Simulation summary

Q: What does r²SCAN give for an O atom (bonded to 2 In and 1 Ga; to 2 In and 2 Ga without the defect; 2.26 Å from the defect) at an O vacancy (charge +2; the missing O was bonded to 1 In, 1 Ga and 2 Zn; nearest metals Ga at 2.1 Å, Zn at 2.4 Å, In at 2.6 Å, Zn at 2.8 Å and In at 3.1 Å) in amorphous In-Ga-Zn oxide (In:Ga:Zn = 2:1:2) (remark: such values missed their lab check; a learned potential made the glass; includes a lasting rearrangement of the glass)?
A: The quadrupole coupling C_Q of ¹⁷O is 4.86 MHz and the field-gradient asymmetry η is 0.54.

Task: estimate the HSE06 on r2SCAN geometries result for an O atom (bonded to 1 Ga and 2 Zn; 2.64 Å from the defect) at an O vacancy holding two H (charge +2; as one H on metal and a hydroxyl; the missing O was bonded to 1 Ga and 3 Zn; nearest metals Ga at 1.7 Å, Zn at 2.3 Å, Zn at 2.8 Å, Zn at 3.0 Å and Zn at 3.4 Å) in amorphous gallium zinc oxide with an atomic Ga:Zn ratio of 1:2 (remark: such values missed their lab check; a learned potential made the glass).
Answer: quadrupole coupling C_Q of ¹⁷O 4.50 MHz

Task: estimate the HSE06 on r2SCAN geometries result for an O atom (bonded to 3 Ga; 3.23 Å from the defect) at an O vacancy (charge 0; the missing O was bonded to 2 Ga and 1 Zn; nearest metals Zn at 1.6 Å, Ga at 1.7 Å, Ga at 2.3 Å, Ga at 2.8 Å and Zn at 3.7 Å) in amorphous In-Ga-Zn oxide (In:Ga:Zn = 1:2:1) (remark: such values missed their lab check; a learned potential made the glass).
Answer: quadrupole coupling C_Q of ¹⁷O 3.86 MHz

Task: estimate the r²SCAN result for an O atom (bonded to 1 In, 1 Ga and 1 Zn at 1.83 to 2.11 Å) in amorphous In-Ga-Zn oxide (In:Ga:Zn = 2:3:1) (defect-free, quenched sample 3) (remark: such values missed their lab check; a learned potential made the glass).
Answer: quadrupole coupling C_Q of ¹⁷O 5.07 MHz and field-gradient asymmetry η 0.41

Task: estimate the HSE06 on r2SCAN geometries result for an O atom (bonded to 1 In and 3 Zn; 3.52 Å from the defect) at an O vacancy with one H 3.7 Å away (charge -1; as H on metal; the missing O was bonded to 1 In and 2 Zn; the metals nearest to the vacant site are Zn at 1.7 Å, In at 1.8 Å, Zn at 1.8 Å, Zn at 3.0 Å and In at 3.4 Å) in amorphous In-Zn oxide (In:Zn = 2:1) (remark: such values missed their lab check; a learned potential made the glass; it may ionize in a larger cell; metals trap two of the electrons, and in HSE06 such forms are almost never as stable as charge +1).
Answer: quadrupole coupling C_Q of ¹⁷O -2.84 MHz

Q: What does HSE06 on r2SCAN geometries give for an O atom (neighbours Ga at 1.83 Å (which has 4 O), Zn at 1.95 Å (4 O), Ga at 1.96 Å (3 O); 2.96 Å from the defect) at an O vacancy with one H 2.0 Å away (charge -1; as H on metal; the missing O was bonded to 1 In and 2 Ga; the metals nearest to the vacant site are Ga at 1.5 Å, In at 1.6 Å, Ga at 2.3 Å, Ga at 3.3 Å and Zn at 3.6 Å) in amorphous indium gallium zinc oxide with an atomic ratio of In:Ga:Zn = 1:4:1 (remark: such values missed their lab check; a learned potential made the glass; metals trap two of the electrons, and in HSE06 such forms are almost never as stable as charge +1)?
A: The quadrupole coupling C_Q of ¹⁷O is 6.37 MHz and the field-gradient asymmetry η is 0.52.

Task: estimate the HSE06 on r2SCAN geometries result for an O atom (bonded to 1 In and 2 Ga; 3.68 Å from the defect) at an O vacancy (charge 0; the missing O was bonded to 3 Ga; nearest metals Ga at 1.5 Å, Ga at 2.0 Å, Ga at 2.1 Å, In at 3.5 Å and Ga at 3.7 Å) in amorphous In-Ga oxide (In:Ga = 1:5) (remark: such values missed their lab check; a learned potential made the glass).
Answer: quadrupole coupling C_Q of ¹⁷O 5.60 MHz

Task: estimate the LAK on r2SCAN geometries result for an O atom (bonded to 3 Zn; to 1 In and 3 Zn without the defect; 2.92 Å from the defect) at interstitial H (charge -1; as H on metal; nearest metals Zn at 1.6 Å, In at 1.9 Å, Ga at 2.5 Å, Ga at 3.0 Å and Ga at 3.4 Å) in amorphous indium gallium zinc oxide with an atomic ratio of In:Ga:Zn = 1:1:2 (remark: such values missed their lab check; a learned potential made the glass; usually not the lowest form at this charge; includes a lasting rearrangement of the glass).
Answer: quadrupole coupling C_Q of ¹⁷O 2.26 MHz

Task: estimate the HSE06 on r2SCAN geometries result for an O atom (bonded to 3 Ga; 2.81 Å from the defect) at an O vacancy with one H 3.0 Å away (charge -1; as H on metal; the missing O was bonded to 3 Ga; the metals nearest to the vacant site are Ga at 1.0 Å, Ga at 1.8 Å, Ga at 2.5 Å, Ga at 3.0 Å and Ga at 3.2 Å) in non-crystalline Ga2O3 (remark: such values missed their lab check; a learned potential made the glass; metals trap two of the electrons; includes a lasting rearrangement of the glass).
Answer: quadrupole coupling C_Q of ¹⁷O 7.21 MHz

Q: What does HSE06 on r2SCAN geometries give for an O atom (bonded to 1 In and 2 Ga; 2.80 Å from the defect) at an O vacancy holding one H (charge -1; as H on metal; the missing O was bonded to 1 In and 2 Ga; nearest metals Ga at 1.9 Å, Ga at 2.0 Å, In at 2.3 Å, In at 3.0 Å and Zn at 3.5 Å) in amorphous indium gallium zinc oxide with an atomic ratio of In:Ga:Zn = 2:1:1 (remark: such values missed their lab check; a learned potential made the glass; it may ionize in a larger cell; metals trap two of the electrons, and in HSE06 such forms are almost never as stable as charge +1)?
A: The quadrupole coupling C_Q of ¹⁷O is -3.99 MHz.

Task: estimate the r²SCAN result for an O atom (bonded to 3 In at 2.04 to 2.18 Å) in non-crystalline In2O3 (pristine, quenched model 7) (remark: such values missed their lab check; a learned potential made the glass).
Answer: quadrupole coupling C_Q of ¹⁷O 4.33 MHz and field-gradient asymmetry η 0.61

Task: estimate the HSE06 on r2SCAN geometries result for an O atom (bonded to 2 In and 2 Zn at 1.95 to 2.25 Å) in amorphous indium gallium zinc oxide with an atomic ratio of In:Ga:Zn = 2:1:3 (pristine, quenched model 4) (remark: such values missed their lab check; a learned potential made the glass).
Answer: quadrupole coupling C_Q of ¹⁷O 1.68 MHz